{"formula": "gas-phase dissociative electron attachment e⁻ + Nb(NtBu)F2 → Nb(NtBu)F + F⁻", "xc": "ωB97M-V//ωB97X-D3(BJ)", "remark": "not checked against measurements", "thermochemical threshold Eth(0 K) [eV]": 3.12}